Computed values

Sn<sub>2</sub>VBr<sub>6</sub> (space group P2<sub>1</sub>/c) by r²SCAN+U+rVV10 → E<sub>f</sub> -0.95 eV per atom
Ba<sub>2</sub>Au<sub>3</sub>In<sub>4</sub>Sn (space group P-4m2) by r²SCAN → real part ε<sub>1</sub> of the complex permittivity for 633 nm light -6.8, imaginary part of the dielectric function at 633 nm 16
Zn<sub>3</sub>B<sub>7</sub>O<sub>13</sub>F boracite by r²SCAN → valence-band separation E<sub>v1</sub> − E<sub>v2</sub> 0.00 eV
CaMn2SbO4 (space group C2/c) by r²SCAN+U → elastic stiffness constant C<sub>11</sub> 247 GPa, elastic stiffness constant C<sub>12</sub> 120 GPa, elastic stiffness constant C<sub>13</sub> 82.0 GPa, elastic stiffness constant C<sub>22</sub> 186 GPa, elastic stiffness constant C<sub>23</sub> 70.8 GPa, elastic stiffness constant C<sub>33</sub> 131 GPa
Tl<sub>2</sub>ICl (space group R3m) by r²SCAN+rVV10 shifted to the HSE06 gap → refractive index in the long-wavelength limit 2.27, electronic contribution to the dielectric constant 5.14, refractive index at 589 nm 2.42, static electronic birefringence 0.115, birefringence at a wavelength of 589 nm 0.151, Abbe number V<sub>d</sub> 11
Sc<sub>4</sub>Ni<sub>2</sub>PdZn (space group R-3m) by r²SCAN → reflectance dip wavelength 420 nm, reflectance at the local minimum of the reflection spectrum 35 %
Ta<sub>4</sub>Nb<sub>5</sub> (space group P-3m1) by r²SCAN → bulk modulus K 189 GPa
Rb<sub>3</sub>NaAu<sub>2</sub>Sb<sub>2</sub> (space group Pm) by r²SCAN+rVV10 → valence-band separation E<sub>v1</sub> − E<sub>v2</sub> 0.32 eV
Sc<sub>2</sub>CuZn<sub>5</sub> (space group Cmcm) by r²SCAN → cell volume per atom 16.5 Å^3/atom
CaZn<sub>2</sub>Al<sub>2</sub> (space group I4/mmm) by r²SCAN → interband imaginary permittivity ε″ at 3 eV 16, interband imaginary permittivity ε″ at 5 eV 4.4
Rb<sub>2</sub>Nb<sub>3</sub>Cl<sub>9</sub> (space group C2/m) by r²SCAN+rVV10 shifted to the HSE06 gap → calculated E<sub>onset</sub> − E<sub>g</sub> 0.05 eV, optical absorption edge at 10 μm⁻¹ (direct transitions only) 1.61 eV, linear absorption coefficient (direct transitions, 589 nm) 0.00 per μm, limiting efficiency of a 0.5-micrometre-thick solar cell based on the direct absorption spectrum 15.7 %
AgCoPaO<sub>4</sub> (space group Imma) by HSE → calculated smallest valence-to-conduction band separation at the same k-point 3.30 eV, calculated fundamental gap including spin–orbit effects 3.19 eV